Simulation summary

With transition-state theory on rev-vdW-DF2//r2SCAN+rVV10, we obtain for the reaction [C2H5S]* + Hf(NMe2)4 → NMe2* + [C2H5S]Hf(NMe2)3 (Hf(NMe2)4 = tetrakis(dimethylamido)hafnium) at a full inhibitor layer of ethanethiol (bound by EtSH → C2H5S* + ½ H2; 6.3 per nm²), less one molecule per cell, on clean ruthenium (0001) surface (1.57 nm² slab cell, gas phase at 10 Pa) (remark: not checked against measurements; from a constrained structure, not a true saddle; the final products' energy is unknown; with estimated vibrations) a log10(r_net / s⁻¹) per site at 150 °C, competing reactions neglected of -42.7, a log10(r_net / s⁻¹) per site at 250 °C, competing reactions neglected of -35.8 and a log10(r_net / s⁻¹) per site at 350 °C, competing reactions neglected of -31.1. With PBEsol on HSE06 geometries, we obtain for a vacancy of Si next to interstitial H in zinc-blende SiGe in F-43m (an ordered alloy, charge -2, spin 1/2, about Cs symmetry, nucleus: Ge with 3 Si at 2.41 to 2.47 Å and 1 H at 2.69 Å, with the most spin, mean of 2 alike) a spin density integrated over the atom's Voronoi cell of 0.143 electrons. With DFT (r2SCAN), we obtain for H_i point defect near the interface of a-HfO2 on a-InGaZn4O7 (within amorphous HfO2, 5.8 Å off interface 2, attached to 1 O in charge state q = +1, to 2 Hf in charge state q = -1) (remark: one site in one model; a metastable level in HSE06; the same calculation in HSE06 missed its lab check) an E(0/-1) − E_V, with E_V of amorphous InGaZn4O7 of 1.27 eV. Calculations on a C atom (bonded to 3 H and C; one of 2 alike) of intact adsorbed AlMe2(OiPr) on amorphous Al2O3 bearing 7.2 OH groups per square nanometer (coverage = 0.90/nm2) with HSE06 ΔSCF on r2SCAN+rVV10 geometries (remark: not checked against measurements; one small patch, and a learned potential made the glass; the surface is metastable, as it has a lower form; a bond of the surface opens) yield a C 1s binding energy shift relative to C bonded to 3 H and C in gas-phase AlMe2(OiPr) of -0.39 eV. With HSE06 on r2SCAN geometries, we obtain for a Ga atom (bonded to 4 O; 3.89 Å from the defect) at interstitial H (charge -1; as H on metal; nearest metals Zn at 1.6 Å, Zn at 1.7 Å, Ga at 2.3 Å, Zn at 2.9 Å and Zn at 3.0 Å) in amorphous oxide with a metal composition of In:Ga:Zn = 1:3:6 (remark: such values missed their lab check; a learned potential made the glass; usually not the lowest form at this charge; the sign means little, as η is near 1) a ⁷¹Ga NMR quadrupolar coupling parameter C_Q of -23.2 MHz. With transition-state theory on rev-vdW-DF2//r2SCAN+rVV10, we obtain for HfCl4 adsorbed on a full inhibitor layer of 2,2,6,6-tetramethyl-3,5-heptanedione (enol) (bound by Hthd + OH* → C11H19O2* + H2O; 1.7 per nm²) on amorphous HfO2 surface bearing 6.7 OH groups per nm² (1.19 nm² slab cell, gas phase at 10 Pa) (remark: not checked against measurements; one patch of a glass that a learned potential made; with estimated vibrations) a log10(equilibrium coverage) of the molecularly adsorbed species at 250 °C, as a fraction of sites and with reactions neglected of -10.1. With LDA on r2SCAN+rVV10 geometries, we obtain for a slab model of the orthorhombic Pca21 HfO2 (001) surface (free-standing, 6 cation layers) (polar axis along c, 1×2 supercell (52 Å²) with 2 OH⁻ adsorbed on the positive surface and 2 H⁺ on the negative surface, 2 In substituting for Hf and 1 oxygen vacancy, dopants in the outermost cation layer of the positive polar surface) (remark: not checked against measurements; includes a lasting rearrangement of the host; sensitive to the arrangement of H) a ΔE_vac(doped) − ΔE_vac(undoped) with ΔE_vac taken as positive minus negative polar face of 0.67 eV. Calculations on gaseous B2Br4 (name: diboron tetrabromide) with CCSD(T)//ωB97X-D3(BJ) (remark: not checked against measurements) yield an EA_v of 0.64 eV, an adiabatic electron affinity of 2.08 eV and a negative-ion vertical detachment energy of 2.48 eV.